* Bi1 Na1 Po2 (space group #166): r2SCAN+rVV10 shifted to the HSE06 gap theoretical onset above band gap 0.28 eV, onset of direct absorption at 10 per μm 1.43 eV, direct absorption at 589 nm 39 per μm, efficiency of an ideal solar cell 0.5 μm thick by direct absorption 20.1 %
* Cd2 K1 P3 Zn2 (space group #166): r2SCAN shifted to the HSE06 gap theoretical onset above band gap 0.07 eV, onset of direct absorption at 10 per μm 2.49 eV, direct absorption at 589 nm 3.5 per μm, efficiency of an ideal solar cell 0.5 μm thick by direct absorption 28.4 %
* C2 Hg2 I4 S3 (space group #14): r2SCAN+rVV10 shifted to the HSE06 gap theoretical onset above band gap 0.05 eV, onset of direct absorption at 10 per μm 2.68 eV, direct absorption at 589 nm 0.00 per μm, efficiency of an ideal solar cell 0.5 μm thick by direct absorption 11.0 %
* Cs1 P2 S4 Sc1 Se3 (space group #5): r2SCAN+rVV10 shifted to the HSE06 gap theoretical onset above band gap 0.31 eV, onset of direct absorption at 10 per μm 3.43 eV, direct absorption at 589 nm 0.00 per μm, efficiency of an ideal solar cell 0.5 μm thick by direct absorption 5.9 %
* Zr2ON2 (space group Pnma): r2SCAN shifted to the HSE06 gap theoretical onset above band gap 0.55 eV, onset of direct absorption at 10 per μm 2.03 eV, direct absorption at 589 nm 19 per μm, efficiency of an ideal solar cell 0.5 μm thick by direct absorption 16.1 %
* Cr1 H2 O6 Pu1 (space group #2): r2SCAN shifted to the HSE06 gap theoretical onset above band gap 0.05 eV, onset of direct absorption at 10 per μm 1.48 eV, direct absorption at 589 nm 25 per μm, efficiency of an ideal solar cell 0.5 μm thick by direct absorption 31.9 %
* S5 Sm2 U1 (space group #62): r2SCAN shifted to the HSE06 gap (remark: 4f levels left out) theoretical onset above band gap 0.14 eV, onset of direct absorption at 10 per μm 2.61 eV, direct absorption at 589 nm 1.9 per μm, efficiency of an ideal solar cell 0.5 μm thick by direct absorption 26.8 %
* C8H8CuN4NaO2Se4 (space group P21/c): r2SCAN+rVV10 shifted to the HSE06 gap theoretical onset above band gap 0.24 eV, onset of direct absorption at 10 per μm 2.80 eV, direct absorption at 589 nm 1.7 per μm, efficiency of an ideal solar cell 0.5 μm thick by direct absorption 24.5 %
* As1 Ni1 O6 V1 (space group #163): r2SCAN+U shifted to the HSE06 gap theoretical onset above band gap 0.26 eV, onset of direct absorption at 10 per μm 2.97 eV, direct absorption at 589 nm 0.00 per μm, efficiency of an ideal solar cell 0.5 μm thick by direct absorption 6.5 %
* Ba2 Bi1 S5 Tl1 (space group #36): r2SCAN+rVV10 shifted to the HSE06 gap theoretical onset above band gap 0.56 eV, onset of direct absorption at 10 per μm 2.69 eV, direct absorption at 589 nm 5.0 per μm, efficiency of an ideal solar cell 0.5 μm thick by direct absorption 17.4 %
* cerium(III) vanadium(III) oxide (space group #14): r2SCAN+U shifted to the HSE06 gap theoretical onset above band gap 0.07 eV, onset of direct absorption at 10 per μm 3.45 eV, direct absorption at 589 nm 0.00 per μm, efficiency of an ideal solar cell 0.5 μm thick by direct absorption 5.2 %
* Br6 Cd1 Hg1 K2 (space group #146): r2SCAN+rVV10 shifted to the HSE06 gap theoretical onset above band gap 0.55 eV, onset of direct absorption at 10 per μm 2.92 eV, direct absorption at 589 nm 0.017 per μm, efficiency of an ideal solar cell 0.5 μm thick by direct absorption 11.6 %
* Ra1 Te3 (space group #113): r2SCAN+rVV10 shifted to the HSE06 gap theoretical onset above band gap 0.19 eV, onset of direct absorption at 10 per μm 2.21 eV, direct absorption at 589 nm 6.2 per μm, efficiency of an ideal solar cell 0.5 μm thick by direct absorption 24.3 %
* Mn2 O5 Sr2 (space group #65): r2SCAN+U shifted to the HSE06 gap theoretical onset above band gap 0.38 eV, onset of direct absorption at 10 per μm 3.09 eV, direct absorption at 589 nm 0.00 per μm, efficiency of an ideal solar cell 0.5 μm thick by direct absorption 11.2 %
* As1 Mg2 Na2 P1 (space group #99): r2SCAN shifted to the HSE06 gap theoretical onset above band gap 0.03 eV, onset of direct absorption at 10 per μm 3.17 eV, direct absorption at 589 nm 1.1 per μm, efficiency of an ideal solar cell 0.5 μm thick by direct absorption 19.6 %
* Ir1 Se1 Sn1 (space group #14): r2SCAN shifted to the HSE06 gap theoretical onset above band gap 0.48 eV, onset of direct absorption at 10 per μm 1.57 eV, direct absorption at 589 nm 26 per μm, efficiency of an ideal solar cell 0.5 μm thick by direct absorption 18.8 %